Simulation summary

According to vdW-DF2, Mo(NtBu)2(NMe2)2 adsorbed on W(110), with half a layer of O in threefold hollows (2×1) (coverage 0.59 per nm², intact) (remark: not checked against measurements) has a binding energy to the surface (negative if bound) of -1.16 eV.
According to r2SCAN+rVV10, AlMe3 adsorbed on AlN(0001), with OH on three in four of the top Al atoms and H2O on the rest (coverage 1.00 per nm², intact) (remark: the slab has an unscreened polarization field; the surface is metastable, as it has a lower form) has a surface distortion energy of 0.50 eV, a deformation energy of the adsorbate of 0.69 eV, an adsorbate-slab interaction energy, excluding deformation energies of -2.58 eV and an Ec^nl contribution to E_ads of -0.35 eV.
According to ωB97M(2)//PBE0-D3(BJ), the gas-phase reaction Hf(NiPr2)4 → Hf(NHiPr)(NiPr2)3 + propene (remark: not checked against measurements) has an enthalpy change of the reaction at 298 K of 28.8 kJ/mol.
At the PBEsol level, Ce-doped polar orthorhombic HfO2 (Pca2₁) with Ce on 6.25% of cation sites ((111) film at -1% biaxial strain, one quasi-random Hf30Ce2O64 cell, single domain, axis 1 the long one and 3 along the polarization as counted from fluorite) (remark: not checked against measurements) shows an elastic modulus C11 of 400 GPa, an elastic modulus C22 of 399 GPa, an elastic modulus C33 of 386 GPa, an elastic modulus C23 of 140 GPa, an elastic modulus C13 of 131 GPa and an elastic modulus C12 of 165 GPa.